DFT results

Task: estimate the a collision-limit estimate on r2SCAN-D4//PBE0-D3(BJ) result for the gas-phase reaction Bi(OMe)3 → Bi(OMe)2 + OMe (remark: not checked against measurements).
Answer: log10 of an upper bound on the high-pressure rate constant in s⁻¹ (200 °C) -8.8, log10 of an upper bound on the high-pressure rate constant in s⁻¹ (300 °C) -3.9 and log10 of an upper bound on the high-pressure rate constant in s⁻¹ (400 °C) -0.5

Task: estimate the a collision-limit estimate on CCSD(T)//PBE0-D3(BJ) result for the gas-phase reaction Ga(nPr)Cl2 → GaCl2 + nPr (remark: not checked against measurements).
Answer: log10 of an upper bound on the high-pressure rate constant in s⁻¹ (200 °C) -14.7, log10 of an upper bound on the high-pressure rate constant in s⁻¹ (300 °C) -8.7 and log10 of an upper bound on the high-pressure rate constant in s⁻¹ (400 °C) -4.5